crystal & space group & case & theory & remark & result \\
\hline
GaN with dual cation substitution by Zn (16.7%) and Zr (16.7%) in the layered-hexagonal (h-BN-type) phase, layers held planar & - & Ga$_{32}$Zn$_8$Zr$_8$N$_{48}$ SQS supercell, one configuration, coherent with wurtzite (0001) at -2% biaxial strain & PBEsol & not checked against measurements & unit-cell edge length a 3.202 Å; c-axis length 5.284 Å \\
wurtzite AlN & - & technetium dopant on an aluminum site, charge +2, spin 1, about C3v symmetry, nucleus: N with 1 Tc at 1.94 Å and 3 Al at 1.96 Å, 1.94 Å from the atom with the most spin & DD-PBE0 on HSE06 geometries & - & ¹⁴N Fermi contact hyperfine constant -1.00 MHz; dipolar hyperfine coupling T of ¹⁴N (A∥ = A$_{iso}$ + 2T) -1.86 MHz; ¹⁴N quadrupole coupling constant e²qQ/h 1.49 MHz; Voronoi atomic spin population ρ 0.106 electrons \\
one H2O molecule on free-standing graphene with a trivacancy & - & - & HSE06-D3(BJ) on r2SCAN+rVV10 geometries & r2SCAN+rVV10 missed its lab check on the few such cases measured; bonds of the sheet break open; one such state, which may not be the lowest & dissociative adsorption energy E$_{ads}$,diss, referenced to the gas-phase molecule -3.62 eV \\
clean ($\bar{1}$11) facet of m-HfO$_2$ & - & band of the antisymmetric Hf-O stretch of O bonded to three Hf (mixed with the skeletal bend at Hf bonded to seven O; one mode per cell) at the reacting site before the step HfCl3* → HfCl2* + Cl* (earlier: HfCl4 dissociates at its bond to Cl), slab model with a cell area of 1.3 nm² & r2SCAN+rVV10 & not checked against measurements & per-cell infrared absorption intensity for light polarized normal to the surface 65 km/mol \\
isolated V adatom on Pt(111) & - & - & PBEsol & the same calculation in r2SCAN+rVV10 missed its lab check on barriers; functionals disagree on its spin & lowest-barrier direction's hop activation energy 0.401 eV \\
Ti3SiC2 & P63/mmc & Cd on C's site & r2SCAN & not checked against measurements & Cd impurity formation energy, referenced to bulk Cd and diamond 7.53 eV \\
F-43m GaP host with aluminum incorporated at 3.12% of the gallium lattice positions (7.7×10²⁰ cm⁻³) & - & periodic charge-neutral doping, pristine r2SCAN lattice constants, SOC not included & LAK on r2SCAN geometries & not checked against measurements & number of delocalized host-band carriers per dopant atom 0.00 \\
NH$_3$-assisted hydrolysis of the Si–N bond in the silicon nitride cluster model SiH(OH)$_2$-NHSiH$_3$ in aqueous solution & - & 3 additional explicit H₂O, etchant at 1 mol L⁻¹, associative reaction path & r2SCAN-D4/SMD//B3LYP-D4 & this method missed its lab check & Gibbs free energy of the reactant complex relative to the separated reactants at 25 °C 9.0 kJ/mol; free energy of TS1 (Si–O formation with H transfer) relative to the isolated reactants at 25 °C 40.7 kJ/mol; ΔG of the first intermediate (adduct) vs. separated reactants at 25 °C 36.4 kJ/mol; Gibbs energy ΔG of transition state 2 (transfer of hydrogen) relative to the infinitely separated reactants at 25 °C 42.9 kJ/mol; ΔG(IM2) relative to isolated reactants (adduct, T = 25 °C) 19.9 kJ/mol; free energy of the product complex with respect to the isolated reactants at 25 °C -25.0 kJ/mol \\
amorphous mixed oxide of indium, gallium and zinc in the atomic proportions 3:2:1 & - & Ga atom (neighbours O at 1.80, 1.81, 1.91 and 2.08 Å; nearest metal Ga at 3.08 Å; 2.22 Å from the defect) at an O vacancy (charge +2; the missing O was bonded to 1 In, 1 Ga and 1 Zn; nearest metals Ga at 2.2 Å, In at 2.5 Å, Zn at 2.6 Å, In at 3.1 Å and Ga at 3.5 Å) & HSE06 on r2SCAN geometries & such values missed their lab check; a learned potential made the glass & C_Q (e²qQ/h) of ⁷¹Ga 39.7 MHz; η (EFG) 0.80 \\
LaCl$_3$ (bulk) & P63/m & etch reaction LaCl3(s) + CF3COOH(g) → LaCl2(CF3COO)(g) + HCl(g) & HSE06-D3(BJ)//r2SCAN+rVV10 & only r2SCAN+rVV10 has a lab check's verdict & net reaction energy per atom removed 3.43 eV \\
amorphous indium-zinc oxide (1:5 In:Zn) & - & O atom (bonded to 1 In and 3 Zn; 3.84 Å from the defect) at an O vacancy (charge +2; the missing O was bonded to 2 In and 2 Zn; nearest metals Zn at 2.0 Å, In at 2.4 Å, Zn at 2.6 Å, In at 2.9 Å and Zn at 3.3 Å) & LAK on r2SCAN geometries & such values missed their lab check; a learned potential made the glass & oxygen-17 quadrupolar coupling C_Q 2.43 MHz \\
zinc blende GaP & - & hydrogen interstitial defect neighboring a vacancy on the phosphorus sublattice, charge 0, atom: Ga with 3 P at 2.38 to 2.56 Å and 1 Ga at 2.81 Å, 2.0 Å from the defect & r2SCAN & the vacancy's electrons may be shared out unevenly & ground-state q$_{Bader}$(Ga) 0.55 e; change in Ga Bader charge relative to the perfect crystal -0.25 e \\